DFT results

## rhombohedral Y₃TiAl₈ (R3m)
r2SCAN meta-GGA results
principal component of the electric field gradient at the titanium site: 0.00 ×10²¹ V/m²

## rhombohedral Na₂Pd₃In (R-3m)
r2SCAN meta-GGA results
principal component of the electric field gradient at the sodium site: -0.04 ×10²¹ V/m²
principal component of the electric field gradient at the palladium site: -8.34 ×10²¹ V/m²
palladium electric field gradient (EFG) asymmetry parameter: 0.52
absolute value of the nuclear quadrupole coupling constant of palladium: 133 MHz
position of the highest-frequency peak in the palladium NQR spectrum: 38.1 MHz
principal component of the electric field gradient at the indium site: -20.7 ×10²¹ V/m²

## orthorhombic MgFeSnO₄ (Imma)
r²SCAN+U results
principal component of the electric field gradient at the tin site: -8.98 ×10²¹ V/m²
tin electric field gradient (EFG) asymmetry parameter: 0.74

## MgMnSn4 (I4/mcm)
r2SCAN meta-GGA results
principal component of the electric field gradient at the magnesium site: -1.11 ×10²¹ V/m²
magnesium electric field gradient (EFG) asymmetry parameter: 0.00
absolute value of the nuclear quadrupole coupling constant of magnesium: 5.36 MHz
position of the highest-frequency peak in the magnesium NQR spectrum: 1.61 MHz
principal component of the electric field gradient at the manganese site: 1.54 ×10²¹ V/m²
manganese electric field gradient (EFG) asymmetry parameter: 0.00